We ran DFT (PBE) on a P dopant on a C site (P_{C}) (site 5 of 5) in Hf2Si3C5 (space group No. 156) (1 in 15) (remark: doubtful: the moment doesn't fit the electron count, so bands are partly filled on this k-mesh) and found that its M_tot per cell is 0.842 μ_B and its largest local spin magnetic moment μ_spin is 0.173 μ_B.

We ran DFT (r2SCAN) on an In dopant on a Si site (In_{Si}) in zincblende SiC (1 in 16) (remark: doubtful) and found that its M_tot per cell is 0.343 μ_B and its largest local spin magnetic moment μ_spin is 0.028 μ_B.

When a neutral Si monovacancy (V_{Si}) in quartz (SiO2) (space group No. 152) (27-atom cell) is calculated with DFT (PBEsol), the M_tot per cell is 4 μ_B and the largest local spin magnetic moment μ_spin is 0.830 μ_B.

We ran DFT (PBEsol) on a Mg dopant on a Sc site (Mg_{Sc}) (site 1 of 2) in Sc2InAlO6 (space group No. 146) (1 in 8) and found that its M_tot per cell is 0.998 μ_B and its largest local spin magnetic moment μ_spin is 0.063 μ_B.

We ran DFT (PBE) on a Zn dopant on a Co site (Zn_{Co}) in B20 CoSi (1 in 16) (remark: doubtful: the moment doesn't fit the electron count, so bands are partly filled on this k-mesh) and found that its M_tot per cell is 0.510 μ_B and its largest local spin magnetic moment μ_spin is 0.048 μ_B.

We ran DFT (PBE) on Sb substituting for Ge in Ge3N4 (space group I-43d) (1 in 12) (remark: doubtful) and found that its M_tot per cell is 0.455 μ_B and its largest local spin magnetic moment μ_spin is 0.079 μ_B.

We ran hybrid DFT (HSE06) on a neutral lattice vacancy (V_{C}) in bct C (space group No. 139) (32-atom cell) (remark: doubtful) and found that its M_tot per cell is 1.998 μ_B.

When a neutral N monovacancy (V_{N}) in willemite-II Si3N4 (28-atom cell) is calculated with DFT (PBE), the M_tot per cell is 1 μ_B and the largest local spin magnetic moment μ_spin is 0.100 μ_B.